Calculated properties

Cu3Se4 [C2/m]
functional: DFT (r2SCAN)
elastic constant (C46): 2.7 GPa